Computed values

Crystal	Case	Functional	Remark	Principal ⁶⁹Ga hyperfine value (smallest in size) [MHz]	Principal ⁶⁹Ga hyperfine value (middle in size) [MHz]	Principal ⁶⁹Ga hyperfine value (largest in size) [MHz]
α-GaN	vacancy–Li defect pair (V_N–Li_Ga), charge 0, spin 1/2, about Cs symmetry, nucleus: Ga with 4 N at 1.93 to 1.99 Å, 5.27 Å from the atom with the most spin, mean of 2 alike	HSE06 hybrid DFT	this charge is never the stable one; rough, as it's sensitive to the k-mesh; the isotropic part lacks core polarization	23.0	23.2	28.5